We ran HSE on a ruthenium atom occupying a platinum lattice site (site 2 of 4) in TiPt4Ni3Si8 [Pm, monoclinic] (sublattice concentration 1/8) (remark: doubtful: it includes the strain energy of another functional's geometry) and found that its energy of substitution is 0.12 eV.
We ran OFR2 on an oxygen atom occupying a sulfur lattice site (site 2 of 3) in Sr2Hf3S8 [C2/m, monoclinic] (sublattice concentration 1/16) (remark: doubtful: it includes the strain energy of another functional's geometry) and found that its energy of substitution is -2.31 eV.
We ran HSE on a chlorine atom occupying a carbon lattice site in Zr4CN3 [P-1, triclinic] (sublattice concentration 1/4) (remark: doubtful: it includes the strain energy of another functional's geometry) and found that its energy of substitution is 2.33 eV.
When La substituting for Sr (7-fold site) in SrCu [Pnma] (1 in 16) is calculated with r²SCAN, the energy of substitution is -0.06 eV.